Calculated properties

MACE-MPA-0+D3(BJ) (machine-learned potential) predicts that KYS₂ (R-3m, rhombohedral) has a C44 of 31.08 GPa, a ν_VRH of 0.232, a longitudinal sound velocity vl (polycrystalline) of 5.226 km s⁻¹, a transverse elastic wave velocity in the polycrystal of 3.086 km s⁻¹ and an elastic Debye temperature θD of 347.2 K.
MACE-MPA-0 (machine-learned potential) predicts that calcite-type vanadium borate (R-3c, rhombohedral) has a C44 of 62.60 GPa, a ν_VRH of 0.331, a longitudinal sound velocity vl (polycrystalline) of 8.668 km s⁻¹, a transverse elastic wave velocity in the polycrystal of 4.359 km s⁻¹ and an elastic Debye temperature θD of 690.5 K.